r²SCAN gives NaLaCu2P2 in P-3m1 a La 5d projected DOS at the Fermi level (states/eV per La atom) of 0.23, a La 4f projected DOS at the Fermi level (states/eV per La atom) of 0.033, a Cu 3d projected DOS at the Fermi level (states/eV per Cu atom) of 0.054 and a P 3p projected DOS at the Fermi level (states/eV per P atom) of 0.11.

r²SCAN predicts that PtAu2Zn7 in P3m1 has a ⟨q_Bader⟩(Pt) of -1.22 e, a ⟨q_Bader⟩(Au) of -0.98 e and a ⟨q_Bader⟩(Zn) of 0.45 e.

r²SCAN gives PbTeO4 in C2/c a Vzz(Pb) of -18.6 ×10²¹ V/m², a η of the EFG at Pb of 0.98, a Vzz(Te) of -22.2 ×10²¹ V/m² and a η of the EFG at Te of 0.11.

r²SCAN predicts that CaAu2Zn3 in P6/mmm has a ⟨q_Bader⟩(Ca) of 1.46 e, a ⟨q_Bader⟩(Au) of -1.06 e and a ⟨q_Bader⟩(Zn) of 0.22 e.

r2SCAN+rVV10 gives TaMo2Te4Se2 in R3m a mean energy of the filled tellurium 5p states measured from the Fermi level of -2.97 eV, a per-atom electron population of the occupied Se(4p) states of 4.4 and a mean energy of the filled selenium 4p states measured from the Fermi level of -3.24 eV.

r²SCAN gives ordered BaZn2Ge1.5Si0.5 in P-4m2 a bare intraband plasma frequency ħω_p of 4.68 eV, a lowest of the three principal unscreened plasma energies of 2.01 eV, a ħω of the lowest plasmon of 12.32 eV, a solar absorptivity of the opaque material of 45 %, a luminous transmittance of a 10 nm thick film of 21 % and a width of the energy range where the principal components of Re ε differ in sign of 0.38 eV.

r2SCAN shifted to the HSE06 gap gives La2LuRhO6 in P2_1/c a refractive index at 589 nm nearly normal to the ab plane of 2.22, an index of refraction at 3° to the a-axis for a wavelength of 589 nm of 2.24 and a nb(589 nm) of 2.25.

r²SCAN gives W2PdPt3 in Pmm2 a reflectivity (450 nm) of 58 %, a reflectivity (550 nm) of 55 %, a reflectivity (633 nm) of 56 % and a reflectivity (650 nm) of 57 %.

r2SCAN shifted to the HSE06 gap gives BiAsO4 in Pmn2_1 a lowest photon energy with direct absorption coefficient α_dir ≥ 1 μm⁻¹ of 4.51 eV, a calculated E_onset − Eg of 0.07 eV, a lowest photon energy with direct absorption coefficient α_dir ≥ 10 μm⁻¹ of 4.82 eV, a direct absorption coefficient at 589 nm of 0.00 per μm and an ideal solar cell efficiency for a 0.5 μm thick absorber with direct absorption only of 0.0 %.

r²SCAN gives Hf3Rh2PdGaAl2 in Amm2 an average QTAIM atomic volume of Hf of 13.9 Å^3, an average QTAIM atomic volume of Rh of 24.4 Å^3, an average QTAIM atomic volume of Pd of 25.1 Å^3, an average QTAIM atomic volume of Ga of 16.3 Å^3 and an average QTAIM atomic volume of Al of 9.9 Å^3.

r2SCAN+rVV10 shifted to the HSE06 gap gives Hg2PuCl8 in P-1 a long-wavelength limit of the optical refractive index n∞ of 1.98, an optical dielectric constant of 3.91, a refractive index at a wavelength of 589 nm of 2.08, a long-wavelength refractive-index anisotropy of 0.172, a Δn at 589 nm of 0.210 and a lowest photon energy with direct absorption coefficient α_dir ≥ 1 μm⁻¹ of 2.26 eV.

HSE06 predicts that CrPaTe4 in C2/m has a calculated band gap of 1.36 eV.

r²SCAN gives ordered Ba0.5Ca0.5Pt5 in Pmmm a real permittivity ε′ at 633 nm of -7.7 and an absorptive part ε2 of the complex permittivity for 633 nm light of 22.

r²SCAN gives CaZrMn4Si4 in P4/mmm a shear modulus of 83.0 GPa, an E-modulus of 205 GPa, a Poisson's coefficient ν of 0.23, a density of 5.03 g/cc, a hydrostatic bulk modulus of 128 GPa and an elastic anisotropy (universal index) of 0.51.

r²SCAN gives Sr2Pt3ZnSi4 in P-4m2 (remark: metallic, and in good metals electrons carry most of the heat) a B/G of 2.32, a vl of 4.66 km/s, a S-wave velocity VS of 2.44 km/s, a Debye sound velocity vD of 2.73 km/s, a Debye temperature (ΘD) of 308 K and a κ_min of 0.76 W/mK.

r²SCAN predicts that BaPd4In2Sn in R-3m has a magnitude of the In quadrupole coupling constant of 187 MHz, a highest nuclear quadrupole resonance frequency of indium of 31.2 MHz, a Vzz(Sn) of 2.08 ×10²¹ V/m² and a η of the EFG at Sn of 0.00.